{"compound": "(11-20)-oriented trigonal PbMn2O6 surface", "space_group": "P-31m", "system": "thickness t = 7.4 Å", "method": "HSE06", "remark": "not the ground state", "net magnetic moment μ [μB/atom]": 0.44}
{"compound": "zircon-type thulium vanadate", "method": "HSE06", "net magnetic moment μ [μB/atom]": 0.33}